According to r2SCAN ΔSCF on HSE06 geometries, an O atom (bonded to 2 Si at 1.65 to 1.67 Å with an angle of 143°; 2.4 Å from the defect's centre; 0.4 Å into the Si from the interface) at interstitial H (charge 0; spin moment 1 μB; at the interface) in a stack of Si4O5N2/Si(001) interface (remark: atoms' shifts narrowly missed their lab check; one small model of the interface; the mean of any spin-split line; atoms move off their sites) has a core-level O 1s binding-energy shift (relative to the same atom without the defect) of 0.30 eV.
According to LAK ΔSCF on r2SCAN geometries, an O atom (neighbours Ga at 1.81 Å (which has 4 O), Zn at 2.06 Å (5 O), In at 2.23 Å (6 O), In at 2.31 Å (6 O); 2.72 Å from the defect) at an O vacancy (charge +2; the missing O was bonded to 1 In, 2 Ga and 1 Zn; nearest metals Zn at 2.4 Å, Ga at 2.5 Å, In at 2.8 Å, Ga at 2.9 Å and Ga at 3.5 Å) in amorphous mixed oxide of indium, gallium and zinc in the atomic proportions 3:2:1 (remark: not checked against measurements; a learned potential made the glass; without the cell's charged background, about 0.2 eV higher per unit of positive charge) has a core-level O 1s binding-energy shift (relative to its element's mean in the defect-free film) of 0.66 eV.
According to r2SCAN ΔSCF, an O atom (of a hydroxyl; neighbours Zn at 1.88 Å (which has 4 O), In at 2.11 Å (6 O); H at 0.980 Å; 0.98 Å from the defect) at interstitial H (charge -1; as a hydroxyl; nearest metals Zn at 2.3 Å, Ga at 2.5 Å, In at 2.7 Å, In at 3.0 Å and Ga at 3.1 Å) in amorphous mixed oxide of indium, gallium and zinc in the atomic proportions 2:3:1 (remark: a learned potential made the glass; it may ionize in a larger cell; metals trap two of the electrons, and in HSE06 such forms are almost never as stable as charge +1; includes a lasting rearrangement of the glass; without the cell's charged background, about 0.2 eV higher per unit of positive charge) has a core-level O 1s binding-energy shift (relative to its element's mean in the defect-free film) of 0.70 eV.
According to r2SCAN ΔSCF on r2SCAN+rVV10 geometries, an O atom (in C2H3O2; bonded to C, and to In of the surface) of reacted acetic acid (split into C2H3O2 (on In) and H (on O)) on surface-hydroxylated bixbyite-structured In2O3(111) bearing 3.4 bridge-bonded OH per nm² (coverage = 0.56/nm2) (remark: not checked against measurements; other products may be lower) has a core-level O 1s binding-energy shift (relative to O bonded to C in gaseous AcOH) of -2.02 eV, an initial-state part of the O 1s shift (relative to O bonded to C in gaseous AcOH) of -0.14 eV and a final-state (screening) part of the O 1s shift (relative to O bonded to C in gaseous AcOH) of -1.88 eV.
According to r2SCAN ΔSCF, an O atom (bonded to 1 W at 1.94 Å and 2 Zr at 2.13 to 2.18 Å; 3.2 Å from the defect's centre; 2.0 Å into the orthorhombic Hf0.5Zr0.5O2 from the electrode's outer plane that the polarization points towards) at interstitial N (in the electrode's outer plane that the polarization points towards) in a stack of orthorhombic Hf0.5Zr0.5O2 between W(001) electrodes with 6.0 more O per nm² (remark: atoms' shifts narrowly missed their lab check; one small model of the interface; the stack has a lower, rebuilt form; atoms move off their sites) has a core-level O 1s binding-energy shift (relative to the same atom without the defect) of 0.19 eV.
At the LAK ΔSCF on r2SCAN geometries level, an O atom (bonded to 1 Si at 1.57 Å and 1 Mg at 1.84 Å with an angle of 123°; bonded to the added Mg; 4.6 Å into the amorphous SiO2 from the electrode's outer plane) at Mg on Si's site (3.2 Å into the amorphous SiO2 from the electrode's outer plane) in a stack of sandwich of non-crystalline SiO2 between molybdenum (110) slabs enriched in oxygen by 1.8 atoms per nm² (remark: atoms' shifts narrowly missed their lab check; one small model of the interface; the stack has a lower, rebuilt form; includes a wider rearrangement of the stack) shows a core-level O 1s binding-energy shift (relative to the same atom without the defect) of -1.50 eV.
According to PBEsol ΔSCF on r2SCAN+rVV10 geometries, a surface O atom (bonded to H and 2 La, and to Ta of the adsorbate; 0.1 Å above the adsorbate-free surface's top heavy atom) beside the adsorbed product of the step O-Ta(NtBu)(NEt2)2* + H2O → O-Ta(NtBu)(NEt2)(OH)* + HNEt2 (earlier: Ta(NtBu)(NEt2)3 binds at O-H and loses NEt2 as HNEt2) on hydroxylated hexagonal La2O3(0001) (10.0 OH/nm²) (coverage = 0.83/nm2) (remark: its lab check passed, but had no case like this; one of several forms of this termination; the surface is metastable, as it has a lower form; the substrate's O line converged slowly; the product may have lower forms; a little less sure, as it converged slowly) has a core-level O 1s binding-energy shift (relative to the substrate's own line) of 2.41 eV.
At the HSE06 ΔSCF on r2SCAN geometries level, an O atom (neighbours In at 2.10 Å (which has 5 O), In at 2.12 Å (5 O), In at 2.30 Å (6 O), In at 2.31 Å (5 O); 2.43 Å from the defect) at an O vacancy (charge 0; the missing O was bonded to 4 In; nearest metals In at 1.9 Å, In at 2.3 Å, In at 2.5 Å, In at 2.7 Å and Zn at 3.1 Å) in non-crystalline In-Zn oxide of metal composition In:Zn = 5:1 (remark: not checked against measurements; a learned potential made the glass; it may ionize in a larger cell) shows a core-level O 1s binding-energy shift (relative to its element's mean in the defect-free film) of 0.05 eV.
According to PBEsol ΔSCF on r2SCAN+rVV10 geometries, an O atom (bonded to C and Ge) of intact adsorbed Ge(OMe)4 on bare (111)-oriented copper surface (coverage = 1.14/nm2) (remark: not checked against measurements; at best metastable, as a reacted form is lower; the hole is probably overscreened in this small cell) has a core-level O 1s binding-energy shift (relative to O bonded to C and Ge in gaseous Ge(OMe)4, after adding the adsorbate-free surface's work function) of -1.86 eV.
According to LAK ΔSCF on r2SCAN geometries, an O atom (of a hydroxyl; neighbours Ga at 1.87 Å (which has 4 O), Ga at 1.88 Å (4 O); H at 1.014 Å; 1.01 Å from the defect) at interstitial H (charge +1; as a hydroxyl; nearest metals Ga at 2.3 Å, Ga at 2.4 Å, Ga at 2.7 Å, Ga at 2.8 Å and In at 2.9 Å) in non-crystalline In-Ga oxide of metal composition In:Ga = 1:1 (remark: a learned potential made the glass; without the cell's charged background, about 0.2 eV higher per unit of positive charge) has a core-level O 1s binding-energy shift (relative to its element's mean in the defect-free film) of 2.18 eV.
At the LAK ΔSCF on r2SCAN geometries level, an O atom (neighbours Zn at 1.88 Å (which has 4 O), Zn at 1.91 Å (4 O), Zn at 1.93 Å (4 O); 2.98 Å from the defect) at an O vacancy (charge 0; the missing O was bonded to 2 In, 1 Ga and 1 Zn; nearest metals In at 2.3 Å, In at 2.4 Å, Zn at 2.5 Å, Ga at 3.0 Å and Zn at 3.2 Å) in amorphous mixed oxide of indium, gallium and zinc in the atomic proportions 2:1:3 (remark: not checked against measurements; a learned potential made the glass) shows a core-level O 1s binding-energy shift (relative to its element's mean in the defect-free film) of -0.69 eV.
According to HSE06 ΔSCF, an O atom (bonded to 1 B at 1.36 Å and 1 Si at 1.63 Å with an angle of 141°; bonded to the added B; 1.7 Å into the amorphous SiO2 from the interface) at a Si dangling bond (backed by two O and one Si) with B in place of the Si (charge 0; 1.0 Å into the amorphous SiO2 from the interface) in a stack of SiO2/Si(110) interface (remark: atoms' shifts narrowly missed their lab check; one small model of the interface) has a core-level O 1s binding-energy shift (relative to the mean line inside the amorphous SiO2 without the defect) of -0.35 eV.
At the LAK ΔSCF on r2SCAN geometries level, an O atom (neighbours In at 2.22 Å (which has 5 O), In at 2.22 Å (5 O), In at 2.23 Å (5 O), In at 2.25 Å (6 O); 2.55 Å from the defect) at an O vacancy holding one H (charge +1; as H on metal; the missing O was bonded to 4 In; nearest metals In at 2.0 Å, In at 2.2 Å, In at 2.4 Å, In at 2.6 Å and In at 3.3 Å) in non-crystalline In-Ga oxide of metal composition In:Ga = 3:1 (remark: not checked against measurements; a learned potential made the glass; without the cell's charged background, about 0.2 eV higher per unit of positive charge) shows a core-level O 1s binding-energy shift (relative to its element's mean in the defect-free film) of 0.41 eV.
At the HSE06 ΔSCF on r2SCAN+rVV10 geometries level, an O atom (in C6H15O3Ti; bonded to C and Ti) of the adsorbed product of the step O-Ti(OiPr)3* + H2O → O-Ti(OH)(OiPr)2* + iPrOH (earlier: Ti(OiPr)4 binds at O-H and loses OiPr as iPrOH) on surface-hydroxylated anatase TiO2(001) (4.7 OH_t/nm²) (coverage = 0.78/nm2) (remark: not checked against measurements; the real surface's full reconstruction is left out; the product may have lower forms) shows a core-level O 1s binding-energy shift (relative to O bonded to C and Ti in gaseous Ti(OiPr)4) of 0.29 eV.
According to PBEsol ΔSCF on r2SCAN geometries, Zn substituting for Al adjacent to Hf substituting for Al in alpha-Al2O3 (charge 0, atom: O with 2 Al at 1.84 Å, 1 Hf at 2.05 Å and 1 Zn at 2.31 Å, 2.0 Å from the defect) (remark: such values missed their lab check) has a core-level O 1s binding-energy shift (relative to the perfect crystal) of -0.40 eV.
At the LAK ΔSCF on r2SCAN geometries level, an O atom (neighbours Zn at 2.01 Å (which has 4 O), In at 2.03 Å (4 O), In at 2.17 Å (6 O), In at 2.23 Å (6 O); 3.92 Å from the defect) at an O vacancy (charge +2; the missing O was bonded to 3 In and 1 Zn; nearest metals In at 2.3 Å, Zn at 2.4 Å, In at 2.7 Å, In at 2.8 Å and In at 3.0 Å) in amorphous In-Zn oxide (In:Zn = 2:1) (remark: not checked against measurements; a learned potential made the glass; includes a lasting rearrangement of the glass; without the cell's charged background, about 0.2 eV higher per unit of positive charge) shows a core-level O 1s binding-energy shift (relative to its element's mean in the defect-free film) of 0.71 eV.